{"compound": "Pb2Sn4BeCdTe8", "space_group": "No. 69", "method": "r²SCAN", "formation energy per atom [eV per atom]": -0.3}
{"compound": "TaPd8", "space_group": "I4/mmm", "method": "r²SCAN+rVV10", "formation energy per atom [eV per atom]": -0.3}
{"compound": "Co5Ni3Ag2", "space_group": "Amm2", "method": "GGA-PBEsol", "formation energy per atom [eV per atom]": 0.3}
{"compound": "In2GaP2As", "space_group": "Immm", "method": "GGA-PBEsol", "formation energy per atom [eV per atom]": 0.0}
{"compound": "YAgSe2", "space_group": "R-3m", "method": "GGA-PBEsol", "formation energy per atom [eV per atom]": -1.2}
{"compound": "RuIrCo", "space_group": "Pmm2", "method": "r²SCAN", "formation energy per atom [eV per atom]": 0.1}
{"compound": "In2Al2NSb3", "space_group": "No. 25", "method": "PET-OMat-S (machine-learned potential)", "formation energy per atom [eV per atom]": -0.1}
{"compound": "ordered SrZr0.5Ti0.5O3", "space_group": "No. 14", "method": "MS1", "remark": "doubtful: it includes the strain energy of another functional's geometry", "formation energy per atom [eV per atom]": -3.4}
{"compound": "YRu3B2", "space_group": "No. 191", "method": "DFT-LDA", "formation energy per atom [eV per atom]": -0.5}
{"compound": "Ga5NAs3Bi", "space_group": "No. 160", "method": "HSE", "remark": "doubtful: it includes the strain energy of another functional's geometry", "formation energy per atom [eV per atom]": -0.1}
{"compound": "ordered Na1.5Rb0.5KBi", "space_group": "No. 156", "method": "mBEEF", "remark": "doubtful: it includes the strain energy of another functional's geometry", "formation energy per atom [eV per atom]": -0.3}
{"compound": "CaAgCl6", "space_group": "No. 166", "method": "HSE", "remark": "doubtful: it includes the strain energy of another functional's geometry", "formation energy per atom [eV per atom]": -0.9}
{"compound": "Y2Ni3RhB4C2", "space_group": "C222", "method": "MACE-MPA-0 (machine-learned potential)", "formation energy per atom [eV per atom]": -0.6}
{"compound": "K2PdF3Cl", "space_group": "Amm2", "method": "DFT-LDA", "remark": "doubtful: it includes the strain energy of another functional's geometry", "formation energy per atom [eV per atom]": -2.1}
{"compound": "TaRu", "space_group": "No. 63", "method": "DFT-LDA", "remark": "doubtful: it includes the strain energy of another functional's geometry", "formation energy per atom [eV per atom]": -0.2}
{"compound": "ordered In0.6Al0.4P", "space_group": "No. 166", "method": "vdW-DF3-opt1", "remark": "doubtful: it includes the strain energy of another functional's geometry", "formation energy per atom [eV per atom]": -0.2}